First-principles data

We ran PBE0-D3(BJ) on r²SCAN+rVV10 geometries on one Xe atom in amorphous-phase GeSe2 (at one cell's bottleneck, in a ring of 10 Ge and 10 Se atoms, centred 2.48 Å from the nearest atom of the undisturbed glass, closest contact Xe to Se 3.20 Å) (remark: not checked against measurements; a learned potential made the glass; the top is approximate, as no saddle converged) and found that its gas permeation barrier, taken as the maximum insertion energy along the easiest path through the glass with respect to the free gas is 0.75 eV and its diffusion barrier (highest point on the lowest-barrier path through the glass, relative to the lowest-energy site) is 1.03 eV.

When Ce(Nb) in B-Nb2O5 [#15] is calculated with DFT-HSE06 (remark: less sure for a partly filled d or f shell; the host's gap is unsure; not checked against measurements), the (3+/-) transition level above the valence band is 1.27 eV, the (3+/-) transition level below the conduction band is 2.81 eV, the (-/2-) double acceptor level above the valence band is 3.41 eV and the (-/2-) double acceptor level below the conduction band is 0.67 eV.

We ran DFT-r2SCAN on N_O close to the interface of the a-SiO2/a-InGaZnO4 heterostructure, model no. 2 (3.5 Å into the amorphous InGaZnO4 from interface 2) (remark: one site in one model; shallow levels aren't counted; a charge that is stable in HSE06 wasn't tried in r2SCAN) and found that its equilibrium trap charge state with EF at Ev of a-InGaZnO4 is 0.00 e and its thermodynamically stable charge state for EF at the a-InGaZnO4 CBM is -1 e.

We ran RPBE//r²SCAN+rVV10 on the reaction OH(surface) + HF(g) → F(surface) + H2O(g) on α-quartz SiO2(10-10) with 7.6 vicinal silanols per nm², after replacing 7.6 OH per nm² by F (1.31 nm² cell) (remark: not checked against measurements) and found that its mean reaction energy between zero coverage and this coverage is -0.28 eV and its mean energy change of the reaction on going from 5.4 nm⁻² to this coverage is -0.30 eV.

We ran DFT-PBEsol on a supported Mo_4 cluster on bare IrO2(110) (unreacted with the surface) (remark: the same calculation in r2SCAN+rVV10 missed its lab check; may include a change of the surface itself; rests on an intact structure that is metastable against reacting with the surface; the thin slab distorts) and found that its energy of the heaped or upright form relative to the flat-lying form is 0.51 eV.

When Zr on Al's site next to a vacancy of Al in wurtzite AlN [P63mc] (charge -1, spin 1/2, about C1 symmetry, nucleus: Al with 4 N at 1.86 to 1.89 Å, 1.89 Å from the atom with the most spin) is calculated with PBEsol on HSE06 geometries (remark: the isotropic part lacks core polarization), the a_iso(²⁷Al) is -18.9 MHz and the ²⁷Al anisotropic hyperfine constant b (A∥ = a + 2b) is 0.88 MHz.

When a Zn atom (bonded to 4 O at 1.89 to 2.05 Å) in a-InGaZnO (In:Ga:Zn = 3:1:1) (defect-free, quenched sample 5) is calculated with DFT-r2SCAN (remark: such values missed their lab check; a learned potential made the glass), the ⁶⁷Zn quadrupolar coupling constant C_Q is 22.5 MHz and the EFG tensor asymmetry is 0.58.

When NH3 adsorbed on Ru(10-15) precovered with 8.9 NH per nm² (1.35 nm² cell) is calculated with rev-vdW-DF2, the net charge of the adsorbed species by Bader analysis is 0.12 e, the adsorption-induced work function change is -0.06 eV and the highest unscaled harmonic adsorbate frequency ω_max is 3403 1/cm.